Calculated properties

compound; system; theory; remark; result
diamond (C); O–Be complex (OC–BeC), charge state -2; DFT (r2SCAN); "such values missed their lab check; one k-point can split like atoms by about 0.3 eV"; "C 1s binding-energy shift from the defect-free crystal in the initial-state approximation (average of 2 atoms 2.7 Å from the defect center) -1.68 eV; initial-state ΔEB(C 1s) w.r.t. perfect crystal (avg. of 2 atoms at r = 2.8 Å from defect center, lower-valued of 2 site types at this r) -2.15 eV; initial-state C 1s core-level binding energy shift relative to the pristine crystal, averaged over 2 atoms at 2.8 Å from the defect center (higher value of 2 inequivalent site types at that distance) -2.02 eV; C 1s binding-energy shift from the defect-free crystal in the initial-state approximation (average of 2 atoms 3.1 Å from the defect center) -0.98 eV"
4H-SiC; Ga–Cl complex (GaSi–ClC), 4H, q = +2, sites: C (4 Si at 1.89 Å) and Si (4 C at 1.89–1.90 Å); DFT (r2SCAN); such values missed their lab check; C 1s binding-energy shift from the defect-free crystal in the initial-state approximation (average of 3 atoms 4.1 Å from the defect center) 1.00 eV